Calculated properties

crystal	space group	theory	formation enthalpy [eV atom⁻¹]
manganostibite (Mn$_{7}$SbO$_{8}$(AsO$_{4}$))	-	r2SCAN+U	-1.93
intermetallic Zr$_{6}$RuRh	#139	DFT (r2SCAN)	-0.36
Rb2LiTiSb2	Ibam	r2SCAN+rVV10	-0.67
MgCu4Zn2	I4/mmm	DFT (r2SCAN)	-0.05
YAuAl	Pnma	DFT (r2SCAN)	-0.89
BaCuCmS$_{3}$	#63	DFT (r2SCAN)	-1.92
BaAu5In	I-4m2	DFT (r2SCAN)	-0.47
V$_{2}$Pd$_{2}$C (vanadium palladium carbide)	#166	DFT (r2SCAN)	-0.42
NaFeInF6	P42nm	r2SCAN+U	-2.79
Sc4PtSnO	Cmcm	DFT (r2SCAN)	-1.54
intermetallic Y$_{2}$MgCu$_{2}$	#65	DFT (r2SCAN)	-0.23
Li$_{2}$TeI$_{6}$	#148	r2SCAN+rVV10	-0.70